Calculated properties

r2SCAN gives LaSO [Cmce, No. 64] (uniaxial [100] strain of +1.5%, laterally clamped) (remark: doubtful) a hole mass (harmonic mean over directions) of 0.877 m_e.
PBE+D3(BJ) gives ZrTaS3Te [P3m1, No. 156] (in the TaMoS3Te lattice) a mean distance to the nearest neighbour of 2.546 Å and a mean distance from the Zr site to its 3 nearest neighbours of 2.467 Å.
HSE06@PBE predicts that ZnCdMg2O4 [Pm, No. 6] (biaxial ε∥ = +0.8%, (001) plane) has a calculated smallest direct gap of 2.756 eV.
PBEsol predicts that Ga4Cu4NiAu [P4mm, No. 99] has a volume of 13.5 Å³ per atom.